First-principles data

| compound | theory | activated dopant concentration at the surface [10¹⁹ cm⁻³] |
|---|---|---|
| 20 nm of Si with 5×10²⁰ cm⁻³ P on 1×10¹⁸ cm⁻³ B, after 0.002 s at 1250 °C | r2SCAN solubility by mass action in a pair-diffusion simulation | 32.3 |